Calculated properties

DFT-PBEsol gives a Σ5 (001) coincidence-site-lattice twist boundary decorated with zinc in body-centred cubic molybdenum (1.01 solute atoms per nm²) (remark: the same calculation in r2SCAN missed its lab check) a segregation energy at the most stable site, relative to the most stable site in bulk Mo (negative = bound) of -0.48 eV.